Computed values

a 4-layer stack of GaSe in AbbA BaaB AbbA BaaB stacking, sites lettered from the bottom, anions in capitals by rev-vdW-DF2 (remark: not checked against measurements; sensitive to the choice of valence shells) → interlayer spacing between layers 1 and 2 from the bottom (nearest atomic planes) 3.253 Å, interlayer spacing between layers 2 and 3 from the bottom (nearest atomic planes) 3.246 Å, interlayer spacing between layers 3 and 4 from the bottom (nearest atomic planes) 3.253 Å